First-principles data

MgPtZn<sub>2</sub> intermetallic in Pmmn
functional: DFT (r2SCAN)
states at the Fermi level per eV per atom of its element (Pt 5d): 0.19
states at the Fermi level per eV per atom of its element (Zn 3d): 0.006

Sc<sub>4</sub>Pd<sub>2</sub>Zn<sub>5</sub> intermetallic in P2/m
functional: DFT (r2SCAN)
states at the Fermi level per eV per atom of its element (Sc 3d): 0.94
states at the Fermi level per eV per atom of its element (Pd 4d): 0.10
states at the Fermi level per eV per atom of its element (Zn 3d): 0.009

rubidium yttrium protactinium telluride Rb<sub>3</sub>Y<sub>2</sub>PaTe<sub>6</sub> in C2/m
functional: r2SCAN+rVV10
states at the Fermi level per eV per atom of its element (Y 4d): 0.96
states at the Fermi level per eV per atom of its element (Pa 6d): 0.77
states at the Fermi level per eV per atom of its element (Pa 5f): 3.05
states at the Fermi level per eV per atom of its element (Te 5s): 0.004
states at the Fermi level per eV per atom of its element (Te 5p): 0.064

YHf<sub>3</sub>Ir<sub>2</sub> intermetallic in Pmc2<sub>1</sub>
functional: DFT (r2SCAN)
states at the Fermi level per eV per atom of its element (Y 4d): 0.77
states at the Fermi level per eV per atom of its element (Hf 5d): 0.83
states at the Fermi level per eV per atom of its element (Ir 5d): 0.23

La<sub>12</sub>Ni<sub>6</sub>Sn intermetallic in Im-3
functional: DFT (r2SCAN)
states at the Fermi level per eV per atom of its element (La 5d): 1.14
states at the Fermi level per eV per atom of its element (La 4f): 0.12
states at the Fermi level per eV per atom of its element (Ni 3d): 0.28
states at the Fermi level per eV per atom of its element (Sn 5s): 0.045
states at the Fermi level per eV per atom of its element (Sn 5p): 0.42

Ba2Pd6SiB in R-3m
functional: DFT (r2SCAN)
states at the Fermi level per eV per atom of its element (Ba 5d): 0.42
states at the Fermi level per eV per atom of its element (Pd 4d): 0.32
states at the Fermi level per eV per atom of its element (Si 3p): 0.85
states at the Fermi level per eV per atom of its element (B 2p): 0.74

SmPd₂Ga₂ in I4/mmm, #139
functional: DFT (r2SCAN)
states at the Fermi level per eV per atom of its element (Sm 5d): 0.98
states at the Fermi level per eV per atom of its element (Pd 4d): 0.44
states at the Fermi level per eV per atom of its element (Ga 4s): 0.043
states at the Fermi level per eV per atom of its element (Ga 4p): 0.58

PdCu<sub>2</sub>SiTe<sub>4</sub> in I-42m
functional: r2SCAN+rVV10
states at the Fermi level per eV per atom of its element (Cu 3d): 0.25
states at the Fermi level per eV per atom of its element (Pd 4d): 0.85
states at the Fermi level per eV per atom of its element (Si 3p): 0.099
states at the Fermi level per eV per atom of its element (Te 5s): 0.014
states at the Fermi level per eV per atom of its element (Te 5p): 0.63

ordered Ba<sub>0.25</sub>Sr<sub>0.75</sub>Au in Im-3m
functional: DFT (r2SCAN)
states at the Fermi level per eV per atom of its element (Ba 5d): 0.94
states at the Fermi level per eV per atom of its element (Sr 4d): 0.85
states at the Fermi level per eV per atom of its element (Au 5d): 0.050

Sc<sub>4</sub>CoAu intermetallic in C2/c
functional: DFT (r2SCAN)
states at the Fermi level per eV per atom of its element (Sc 3d): 0.88
states at the Fermi level per eV per atom of its element (Co 3d): 0.36
states at the Fermi level per eV per atom of its element (Au 5d): 0.056

InGaBi intermetallic in P2<sub>1</sub>/m
functional: r2SCAN+rVV10
states at the Fermi level per eV per atom of its element (In 5s): 0.10
states at the Fermi level per eV per atom of its element (In 5p): 0.32
states at the Fermi level per eV per atom of its element (Ga 4s): 0.11
states at the Fermi level per eV per atom of its element (Ga 4p): 0.27
states at the Fermi level per eV per atom of its element (Bi 6s): 0.046
states at the Fermi level per eV per atom of its element (Bi 6p): 0.37

NiAs-type NiTe in P6<sub>3</sub>/mmc
functional: DFT (r2SCAN)
states at the Fermi level per eV per atom of its element (Ni 3d): 0.68
states at the Fermi level per eV per atom of its element (Te 5s): 0.050
states at the Fermi level per eV per atom of its element (Te 5p): 0.44

Ti3Ni12Sb in P4/mmm
functional: DFT (r2SCAN)
states at the Fermi level per eV per atom of its element (Ti 3d): 0.30
states at the Fermi level per eV per atom of its element (Ni 3d): 0.33
states at the Fermi level per eV per atom of its element (Sb 5s): 0.009
states at the Fermi level per eV per atom of its element (Sb 5p): 0.86

GaCuPdMg<sub>3</sub>Y<sub>3</sub> in P-6
functional: DFT (r2SCAN)
states at the Fermi level per eV per atom of its element (Y 4d): 1.42
states at the Fermi level per eV per atom of its element (Pd 4d): 0.12
states at the Fermi level per eV per atom of its element (Cu 3d): 0.092
states at the Fermi level per eV per atom of its element (Ga 4s): 0.026
states at the Fermi level per eV per atom of its element (Ga 4p): 0.70

Ti<sub>3</sub>PtZn<sub>2</sub> intermetallic in P4mm
functional: DFT (r2SCAN)
states at the Fermi level per eV per atom of its element (Ti 3d): 0.88
states at the Fermi level per eV per atom of its element (Pt 5d): 0.15
states at the Fermi level per eV per atom of its element (Zn 3d): 0.013

ScNiGa4 in Cmcm
functional: DFT (r2SCAN)
states at the Fermi level per eV per atom of its element (Sc 3d): 0.55
states at the Fermi level per eV per atom of its element (Ni 3d): 0.27
states at the Fermi level per eV per atom of its element (Ga 4s): 0.043
states at the Fermi level per eV per atom of its element (Ga 4p): 0.17

Na<sub>2</sub>Sr<sub>2</sub>Tl intermetallic in I4/mmm
functional: DFT (r2SCAN)
states at the Fermi level per eV per atom of its element (Sr 4d): 0.53
states at the Fermi level per eV per atom of its element (Tl 6s): 0.022
states at the Fermi level per eV per atom of its element (Tl 6p): 0.68

Sr2PdPt3As4 in P-4m2
functional: DFT (r2SCAN)
states at the Fermi level per eV per atom of its element (Sr 4d): 0.38
states at the Fermi level per eV per atom of its element (Pd 4d): 0.59
states at the Fermi level per eV per atom of its element (Pt 5d): 0.49
states at the Fermi level per eV per atom of its element (As 4s): 0.076
states at the Fermi level per eV per atom of its element (As 4p): 0.57

strontium platinum germanide Sr<sub>4</sub>Pt<sub>3</sub>Ge in Pmm2
functional: DFT (r2SCAN)
states at the Fermi level per eV per atom of its element (Sr 4d): 0.30
states at the Fermi level per eV per atom of its element (Pt 5d): 0.18
states at the Fermi level per eV per atom of its element (Ge 4s): 0.012
states at the Fermi level per eV per atom of its element (Ge 4p): 0.96

scandium chromium sulfide ScCr<sub>2</sub>S<sub>4</sub> in Imma
functional: DFT (r2SCAN)
states at the Fermi level per eV per atom of its element (Sc 3d): 0.38
states at the Fermi level per eV per atom of its element (Cr 3d): 0.66
states at the Fermi level per eV per atom of its element (S 3p): 0.15

Ba3MgPt2O9 in P-3m1
functional: DFT (r2SCAN)
states at the Fermi level per eV per atom of its element (Ba 5d): 0.094
states at the Fermi level per eV per atom of its element (Pt 5d): 1.18
states at the Fermi level per eV per atom of its element (O 2p): 0.43

calcium indium antimonide CaInSb in Cmcm
functional: r2SCAN+rVV10
states at the Fermi level per eV per atom of its element (Ca 3d): 0.069
states at the Fermi level per eV per atom of its element (In 5s): 0.033
states at the Fermi level per eV per atom of its element (In 5p): 0.041
states at the Fermi level per eV per atom of its element (Sb 5s): 0.001
states at the Fermi level per eV per atom of its element (Sb 5p): 0.028

Zr3Nb2Sn3 in P63/mcm
functional: DFT (r2SCAN)
states at the Fermi level per eV per atom of its element (Zr 4d): 0.93
states at the Fermi level per eV per atom of its element (Nb 4d): 1.00
states at the Fermi level per eV per atom of its element (Sn 5s): 0.015
states at the Fermi level per eV per atom of its element (Sn 5p): 0.061

yttrium sulfide Y<sub>3</sub>S<sub>4</sub> in C2/m
functional: DFT (r2SCAN)
states at the Fermi level per eV per atom of its element (Y 4d): 0.51
states at the Fermi level per eV per atom of its element (S 3p): 0.044